Calculated properties

compound, system, functional, remark, ¹⁷O quadrupole coupling constant (C_Q) [MHz]
amorphous InGaZnO4 of low density (4.75 g/cm³), "O atom (bonded to 1 Ga and 2 Zn; 2.89 Å from the defect) at an O vacancy holding one H (charge -1; as H on metal; the missing O was bonded to 2 In and 1 Ga; nearest metals Ga at 1.7 Å, In at 1.9 Å, Ga at 3.3 Å, Zn at 3.6 Å and In at 3.7 Å)", HSE06 on r2SCAN geometries, "such values missed their lab check; a learned potential made the glass; it may ionize in a larger cell; metals trap two of the electrons, and in HSE06 such forms are almost never as stable as charge +1", 5.09